Computed values

## amorphous-phase InGaZnO₄, O atom (bonded to 2 In and 1 Ga; 2.86 Å from the defect) at an O vacancy holding one H (charge -1; as H on metal; the missing O was bonded to 2 Ga and 1 Zn; nearest metals In at 2.0 Å, In at 2.1 Å, In at 2.4 Å, Ga at 2.8 Å and Ga at 3.5 Å)
r2SCAN meta-GGA results
remark: not checked against measurements; a learned potential made the glass; it may ionize in a larger cell; metals trap two of the electrons, and in HSE06 such forms are almost never as stable as charge +1; without the cell's charged background, about 0.2 eV higher per unit of positive charge; with the core hole its sign may differ
initial-state O 1s binding-energy shift (relative to its element's mean in the defect-free film): -0.58 eV
initial-state O 1s binding-energy shift (relative to the same atom without the defect): -0.06 eV

## amorphous In-Ga-Zn-O (In:Ga:Zn = 1:2:1), O atom (bonded to 2 In, 1 Ga and 1 Zn; 3.92 Å from the defect) at interstitial H (charge +1; as a hydroxyl; nearest metals Ga at 2.5 Å, Ga at 2.5 Å, In at 2.6 Å, Ga at 2.9 Å and Ga at 3.3 Å)
r2SCAN meta-GGA results
remark: not checked against measurements; a learned potential made the glass; without the cell's charged background, about 0.2 eV higher per unit of positive charge; with the core hole its sign may differ
initial-state O 1s binding-energy shift (relative to its element's mean in the defect-free film): 0.15 eV
initial-state O 1s binding-energy shift (relative to the same atom without the defect): 0.20 eV

## amorphous Ga2O3, O atom (bonded to 3 Ga; 2.90 Å from the defect) at an O vacancy (charge +2; the missing O was bonded to 4 Ga; nearest metals Ga at 1.9 Å, Ga at 2.1 Å, Ga at 2.4 Å, Ga at 2.6 Å and Ga at 3.1 Å)
r2SCAN meta-GGA results
remark: not checked against measurements; a learned potential made the glass; without the cell's charged background, about 0.2 eV higher per unit of positive charge; with the core hole its sign may differ
initial-state O 1s binding-energy shift (relative to its element's mean in the defect-free film): -0.03 eV
initial-state O 1s binding-energy shift (relative to the same atom without the defect): 0.21 eV

## amorphous-phase In₂O₃, O atom (bonded to 3 In; to 4 In without the defect; 1.71 Å from the defect) at an O vacancy (charge +2; the missing O was bonded to 3 In; nearest metals In at 2.1 Å, In at 2.1 Å, In at 2.3 Å, In at 3.5 Å and In at 3.6 Å)
r2SCAN meta-GGA results
remark: not checked against measurements; a learned potential made the glass; includes a lasting rearrangement of the glass; without the cell's charged background, about 0.2 eV higher per unit of positive charge; with the core hole its sign may differ
initial-state O 1s binding-energy shift (relative to its element's mean in the defect-free film): -0.16 eV
initial-state O 1s binding-energy shift (relative to the same atom without the defect): 0.05 eV

## amorphous In-Ga-Zn-O (In:Ga:Zn = 3:1:1), O atom (bonded to 2 In and 2 Zn; 3.43 Å from the defect) at an O vacancy (charge +2; the missing O was bonded to 2 In, 1 Ga and 1 Zn; nearest metals Zn at 2.1 Å, In at 2.4 Å, Ga at 2.5 Å, In at 2.7 Å and Zn at 3.3 Å)
r2SCAN meta-GGA results
remark: not checked against measurements; a learned potential made the glass; includes a lasting rearrangement of the glass; without the cell's charged background, about 0.2 eV higher per unit of positive charge; with the core hole its sign may differ
initial-state O 1s binding-energy shift (relative to its element's mean in the defect-free film): -0.21 eV
initial-state O 1s binding-energy shift (relative to the same atom without the defect): -0.07 eV

## amorphous In-Ga-Zn-O (In:Ga:Zn = 2:1:1), O atom (bonded to 1 In and 2 Ga; 3.80 Å from the defect) at an O vacancy holding one H (charge -1; as H on metal; the missing O was bonded to 1 In, 1 Ga and 1 Zn; nearest metals In at 2.2 Å, In at 2.6 Å, Ga at 3.3 Å, Zn at 3.6 Å and Ga at 3.8 Å)
r2SCAN meta-GGA results
remark: not checked against measurements; a learned potential made the glass; it may ionize in a larger cell; metals trap two of the electrons, and in HSE06 such forms are almost never as stable as charge +1; includes a lasting rearrangement of the glass; without the cell's charged background, about 0.2 eV higher per unit of positive charge; with the core hole its sign may differ
initial-state O 1s binding-energy shift (relative to its element's mean in the defect-free film): 0.45 eV
initial-state O 1s binding-energy shift (relative to the same atom without the defect): -0.14 eV

## amorphous In-Ga-Zn-O (In:Ga:Zn = 3:1:2), O atom (of a hydroxyl; neighbours In at 2.13 Å (which has 5 O), In at 2.16 Å (6 O); H at 0.973 Å; 0.97 Å from the defect) at interstitial H (charge +1; as a hydroxyl; nearest metals In at 2.6 Å, In at 2.7 Å, Ga at 2.9 Å, In at 3.0 Å and Ga at 3.1 Å)
r2SCAN meta-GGA results
remark: not checked against measurements; a learned potential made the glass; without the cell's charged background, about 0.2 eV higher per unit of positive charge; with the core hole its sign may differ
initial-state O 1s binding-energy shift (relative to its element's mean in the defect-free film): 0.98 eV
initial-state O 1s binding-energy shift (relative to the same atom without the defect): 1.41 eV

## amorphous indium zinc oxide with an atomic In:Zn ratio of 1:3, O atom (bonded to 4 Zn; 3.18 Å from the defect) at an O vacancy holding one H (charge -1; as H on metal; the missing O was bonded to 1 In and 3 Zn; nearest metals Zn at 1.5 Å, Zn at 1.7 Å, Zn at 1.8 Å, Zn at 2.6 Å and Zn at 2.9 Å)
r2SCAN meta-GGA results
remark: not checked against measurements; a learned potential made the glass; metals trap two of the electrons, and in HSE06 such forms are almost never as stable as charge +1; without the cell's charged background, about 0.2 eV higher per unit of positive charge; with the core hole its sign may differ
initial-state O 1s binding-energy shift (relative to its element's mean in the defect-free film): 0.10 eV
initial-state O 1s binding-energy shift (relative to the same atom without the defect): 0.00 eV

## amorphous In-Ga-Zn oxide (In:Ga:Zn = 2:1:3), O atom (bonded to 1 In and 3 Zn; 3.77 Å from the defect) at interstitial H (charge -1; as a hydroxyl; nearest metals Zn at 2.5 Å, Zn at 2.6 Å, In at 2.7 Å, In at 2.9 Å and Zn at 2.9 Å)
r2SCAN meta-GGA results
remark: not checked against measurements; a learned potential made the glass; it may ionize in a larger cell; metals trap two of the electrons, and in HSE06 such forms are almost never as stable as charge +1; without the cell's charged background, about 0.2 eV higher per unit of positive charge; with the core hole its sign may differ
initial-state O 1s binding-energy shift (relative to its element's mean in the defect-free film): -0.33 eV
initial-state O 1s binding-energy shift (relative to the same atom without the defect): -0.20 eV

## amorphous In-Ga-Zn-O (In:Ga:Zn = 1:3:2), O atom (bonded to 1 In, 2 Ga and 1 Zn; 3.75 Å from the defect) at an O vacancy holding one H (charge -1; as H on metal; the missing O was bonded to 2 In, 1 Ga and 1 Zn; nearest metals In at 2.0 Å, In at 2.2 Å, Ga at 2.2 Å, Zn at 2.3 Å and Ga at 3.5 Å)
r2SCAN meta-GGA results
remark: not checked against measurements; a learned potential made the glass; metals trap two of the electrons, and in HSE06 such forms are almost never as stable as charge +1; without the cell's charged background, about 0.2 eV higher per unit of positive charge; with the core hole its sign may differ
initial-state O 1s binding-energy shift (relative to its element's mean in the defect-free film): 0.09 eV
initial-state O 1s binding-energy shift (relative to the same atom without the defect): -0.13 eV

## amorphous In-Ga-Zn-O (In:Ga:Zn = 2:1:2), O atom (bonded to 2 In, 1 Ga and 1 Zn; 2.89 Å from the defect) at an O vacancy holding two H (charge +2; as one H on metal and a hydroxyl; the missing O was bonded to 3 In and 1 Ga; nearest metals Ga at 1.8 Å, In at 2.3 Å, In at 2.5 Å, In at 2.5 Å and Ga at 3.6 Å)
r2SCAN meta-GGA results
remark: not checked against measurements; a learned potential made the glass; without the cell's charged background, about 0.2 eV higher per unit of positive charge; with the core hole its sign may differ
initial-state O 1s binding-energy shift (relative to its element's mean in the defect-free film): -0.10 eV
initial-state O 1s binding-energy shift (relative to the same atom without the defect): -0.05 eV

## amorphous indium gallium oxide with an atomic In:Ga ratio of 1:1, O atom (bonded to 2 In and 1 Ga; to 3 In and 1 Ga without the defect; 2.35 Å from the defect) at an O vacancy (charge +2; the missing O was bonded to 3 In and 1 Ga; nearest metals Ga at 2.0 Å, In at 2.3 Å, In at 2.5 Å, In at 2.7 Å and In at 3.3 Å)
r2SCAN meta-GGA results
remark: not checked against measurements; a learned potential made the glass; without the cell's charged background, about 0.2 eV higher per unit of positive charge; with the core hole its sign may differ
initial-state O 1s binding-energy shift (relative to its element's mean in the defect-free film): -0.38 eV
initial-state O 1s binding-energy shift (relative to the same atom without the defect): -0.19 eV

## amorphous indium gallium oxide with an atomic In:Ga ratio of 3:1, O atom (bonded to 4 In; 2.39 Å from the defect) at interstitial H (charge -1; as H on metal; nearest metals Ga at 1.7 Å, In at 1.7 Å, Ga at 2.6 Å, In at 2.9 Å and In at 3.4 Å)
r2SCAN meta-GGA results
remark: not checked against measurements; a learned potential made the glass; usually not the lowest form at this charge; includes a lasting rearrangement of the glass; without the cell's charged background, about 0.2 eV higher per unit of positive charge; with the core hole its sign may differ
initial-state O 1s binding-energy shift (relative to its element's mean in the defect-free film): -0.17 eV
initial-state O 1s binding-energy shift (relative to the same atom without the defect): -0.28 eV

## amorphous indium gallium oxide with an atomic In:Ga ratio of 1:2, O atom (bonded to 3 Ga; 2.53 Å from the defect) at interstitial H (charge +1; as a hydroxyl; nearest metals Ga at 2.5 Å, Ga at 2.5 Å, Ga at 2.7 Å, Ga at 3.3 Å and Ga at 3.5 Å)
r2SCAN meta-GGA results
remark: not checked against measurements; a learned potential made the glass; without the cell's charged background, about 0.2 eV higher per unit of positive charge; with the core hole its sign may differ
initial-state O 1s binding-energy shift (relative to its element's mean in the defect-free film): -0.06 eV
initial-state O 1s binding-energy shift (relative to the same atom without the defect): 0.34 eV

## amorphous In-Ga-Zn-O (In:Ga:Zn = 1:3:6), O atom (bonded to 4 Zn; 2.72 Å from the defect) at interstitial H (charge -1; as H on metal; nearest metals Zn at 1.6 Å, Zn at 1.7 Å, Zn at 2.7 Å, Zn at 3.0 Å and Zn at 3.0 Å)
r2SCAN meta-GGA results
remark: not checked against measurements; a learned potential made the glass; usually not the lowest form at this charge; without the cell's charged background, about 0.2 eV higher per unit of positive charge; with the core hole its sign may differ
initial-state O 1s binding-energy shift (relative to its element's mean in the defect-free film): -0.20 eV
initial-state O 1s binding-energy shift (relative to the same atom without the defect): -0.30 eV

## amorphous In-Ga-Zn-O (In:Ga:Zn = 1:1:2), O atom (neighbours Ga at 1.84 Å (which has 4 O), Ga at 1.85 Å (3 O), In at 2.13 Å (6 O); 2.73 Å from the defect) at an O vacancy holding one H (charge +1; as H on metal; the missing O was bonded to 2 Ga and 1 Zn; nearest metals Ga at 1.8 Å, Ga at 2.1 Å, Ga at 3.2 Å, Zn at 3.4 Å and Zn at 3.4 Å)
r2SCAN meta-GGA results
remark: not checked against measurements; a learned potential made the glass; includes a lasting rearrangement of the glass; without the cell's charged background, about 0.2 eV higher per unit of positive charge; with the core hole its sign may differ
initial-state O 1s binding-energy shift (relative to its element's mean in the defect-free film): 0.13 eV
initial-state O 1s binding-energy shift (relative to the same atom without the defect): 0.41 eV

## amorphous In-Ga-Zn-O (In:Ga:Zn = 4:2:3), O atom (bonded to 1 Ga and 2 Zn; 2.89 Å from the defect) at interstitial H (charge -1; as H on metal; nearest metals In at 1.9 Å, In at 1.9 Å, Ga at 2.8 Å, Ga at 2.9 Å and In at 3.2 Å)
r2SCAN meta-GGA results
remark: not checked against measurements; a learned potential made the glass; usually not the lowest form at this charge; without the cell's charged background, about 0.2 eV higher per unit of positive charge; with the core hole its sign may differ
initial-state O 1s binding-energy shift (relative to its element's mean in the defect-free film): -0.59 eV
initial-state O 1s binding-energy shift (relative to the same atom without the defect): -0.08 eV